Calculated properties

HSE06 hybrid DFT predicts that a (100) slab of tetragonal BaGa2Ge2 [I4/mmm, tetragonal] (8.9 Å film) has a density of states within about 0.2 eV of the Fermi energy of 0.301 states/eV per atom.